Simulation summary

Crystal	Symmetry	System	Functional	Surface energy [J/m²]
V$_3$Mn$_4$Ga	Im-3m	(211) surface	r2SCAN	2.21
Ca$_3$Si$_4$	P6$_3$/m	(11-22) surface	r2SCAN	1.02